First-principles data

Within DFT-PBEsol, the (100) surface of MoGeSi [P4/nmm] (5.1 Å film) is found to have a density of states within about 0.2 eV of the Fermi level of 0.751 states/eV per atom.